According to MACE-MPA-0 (machine-learned potential), Hf4O4TiZr3 in Cm has a heat of formation of -1.79 eV atom⁻¹. At the TM level, Bi3SbSe2Te4 in Pm (remark: doubtful: it includes the strain energy of another functional's geometry) shows a heat of formation of -0.30 eV atom⁻¹. According to MS0, InS3Y4 in I4/mmm has a heat of formation of -1.71 eV atom⁻¹. According to AM05, ordered Cd0.25Hg0.75Se in P-43m (remark: doubtful: it includes the strain energy of another functional's geometry) has a heat of formation of -0.32 eV atom⁻¹. At the PET-MAD-S 1.6 (machine-learned potential) level, Al6Cu3Rh in P3m1 shows a heat of formation of -0.43 eV atom⁻¹. According to DFT-r2SCAN, CN5Ta2W4 in P3m1 has a heat of formation of -0.58 eV atom⁻¹. At the DFT-PBEsol level, Co3Ni2Pt in I4_1/amd shows a heat of formation of -0.03 eV atom⁻¹. According to DFT-PBEsol, AsNa10O8PTe2 in P-4m2 has a heat of formation of -1.65 eV atom⁻¹.